Calculated properties

With DFT-r2SCAN, we obtain for HfAl₂CaO₆ (space group Pmc2₁) a net magnetization of 0.00 Bohr magnetons per atom. With HSE06+D3, we obtain for MgGeO2(OH)2 (space group Pm) a volume per atom of 7.7 Å³ per atom. Calculations on Mn₄NiCaN₄ (space group P2₁/m) with DFT-r2SCAN (remark: the magnetic order is undecided) yield a maximum magnetic moment on an individual atom of 3.34 Bohr magnetons, a saturation magnetization of 0.06 T and a magnitude of the spin polarisation of the Fermi-level density of states of 15 %. With r2SCAN+U, we obtain for CuCaO₂ (space group C2) a volume per atom of 13.5 Å³ per atom.